First-principles data

- clean (111) surface of platinum, one impact of a neutral 6.8 eV Xe atom, 30° off-normal incidence, aimed along a line 1.00 Å from one top-layer Pt atom and 1.90 Å from another, substrate temperature 0 K, depths relative to the highest substrate atom, negative above it: r²SCAN molecular dynamics (remark: one trajectory, not a mean) depth z of the projectile 1.3 fs into the simulation -4.41 angstrom, depth z of the projectile 24 fs into the simulation -3.78 angstrom, depth z of the projectile 44.4 fs into the simulation -3.21 angstrom, depth z of the projectile 64.9 fs into the simulation -2.65 angstrom, depth z of the projectile 86.4 fs into the simulation -2.10 angstrom, depth z of the projectile 107.2 fs into the simulation -1.73 angstrom
- clean (100) surface of tungsten, one impact of a neutral 15 eV He atom, normal incidence, impact parameters 1.41 and 1.74 Å to two top-layer W atoms, slab at 0 K, depth measured from the topmost host atom, positive inward: r²SCAN molecular dynamics (remark: one trajectory, not a mean) depth z of the projectile 17.5 fs into the simulation 0.55 angstrom, depth z of the projectile 18.6 fs into the simulation 0.51 angstrom, depth z of the projectile 25.7 fs into the simulation -0.56 angstrom, depth z of the projectile 31.4 fs into the simulation -1.84 angstrom, depth z of the projectile 34 fs into the simulation -2.48 angstrom, depth z of the projectile 39.2 fs into the simulation -3.75 angstrom
- Cl-terminated Si(100)-(2×1) (one Cl per dimer atom), one impact of a neutral 35 eV Ar atom, incident along the normal, on a line that passes 1.91 Å from Si 1.2 Å below the top and 0.14 Å from Si 2.5 Å below the top, slab at 0 K, at the moment of the greatest force on the projectile: r²SCAN molecular dynamics (remark: the slab is thin for this impact; one trajectory, not a mean) projectile depth coordinate measured from the host's highest atom (positive into the solid) 1.24 angstrom
- adsorbate-free monoclinic HfO₂(1̄11), one impact of a neutral 25 eV Ne atom, incident along the normal, aimed at a point 0.1 Å from the highest Hf atom, on a line that passes 1.69 Å from O at the top and 0.10 Å from Hf 0.9 Å below the top, slab at 0 K, depths below the host's highest atom, negative above it: r²SCAN molecular dynamics (remark: one trajectory, not a mean) depth z of the projectile 0.8 fs into the simulation -3.02 angstrom, depth z of the projectile 5 fs into the simulation -2.37 angstrom, depth z of the projectile 9.2 fs into the simulation -1.72 angstrom, depth z of the projectile 13.5 fs into the simulation -1.07 angstrom, depth z of the projectile 19.2 fs into the simulation -0.40 angstrom, depth z of the projectile 20 fs into the simulation -0.38 angstrom
- rearranged form of amorphous SiO2 with F, one impact of a neutral 25 eV Ar atom, incident along the normal, aimed at a point 0.1 Å from the middle of the widest gap between the top atoms, on a line that passes 1.84 Å from F 0.5 Å below the top and 1.56 Å from O 1.2 Å below the top, slab at 0 K, depths below the host's highest atom, negative above it: r²SCAN molecular dynamics (remark: one trajectory, not a mean; a learned potential made the glass) depth z of the projectile 39.8 fs into the simulation 1.61 angstrom, depth z of the projectile 47 fs into the simulation 2.18 angstrom, depth z of the projectile 55.6 fs into the simulation 2.69 angstrom, depth z of the projectile 118 fs into the simulation 2.71 angstrom, depth z of the projectile 224.2 fs into the simulation 1.16 angstrom, depth z of the projectile 335.9 fs into the simulation -0.24 angstrom
- rearranged form of amorphous Si3N4 with NH2 and NH, one impact of a neutral 50 eV Ar atom, incident along the normal, on a line that passes 1.12 Å from N 4.2 Å below the top and 0.41 Å from Si 5.2 Å below the top, slab at 0 K, depths below the host's highest atom, negative above it: r²SCAN molecular dynamics (remark: one trajectory, not a mean; a learned potential made the glass) depth z of the projectile 380.1 fs into the simulation -0.84 angstrom